First-principles data

With DFT-HSE06, we obtain for amorphous Ge18S67.2Te14.8 (remark: a learned potential made the glass) a calculated bandgap without tail states of 2.46 eV.
Calculations on a-GeAsTe (atomic ratio Ge:As:Te = 11.5:24:64.5) with r²SCAN+D3 (remark: a learned potential made the glass) yield a calculated bandgap without tail states of 0.97 eV.
With DFT-HSE06, we obtain for a-GeAsTeSe (atomic ratio Ge:As:Te:Se = 18:27:39.6:15.4) (remark: a learned potential made the glass) a calculated bandgap without tail states of 1.54 eV.
Calculations on amorphous Ge22As19S29.5Se29.5 with DFT-HSE06 (remark: a learned potential made the glass) yield a calculated bandgap without tail states of 2.44 eV.